Compound  Space group  Functional  Result
As1 Cl6 Rb1  R-3, No. 148  HSE  theoretical band gap Eg 2.48 eV
B2 Cs3 O12 Ta3  P31m, No. 157  r²SCAN  formation enthalpy -2.79 eV atom⁻¹